Simulation summary

We ran HSE06+D3(BJ) on interstitially incorporated O close to where an amorphous Al2O3 film meets a single layer of MoS2 (d = 5.5 Å from interface 1 into a-Al2O3, first shell: 2 Al / 1 O (charge +1), 3 Al (charge -2)) (remark: one site in one model; the glass itself may hold the carrier; this method missed its lab check; includes rebonding) and found that its vertical +1→0 CTL above the VBM of 1L MoS2 is 1.92 eV, its lattice relaxation energy following the vertical +1 → 0 transition is 1.80 eV and its mass-weighted structural difference between the equilibrium geometries in charge states +1 and 0 is 5.3 amu^½ Å.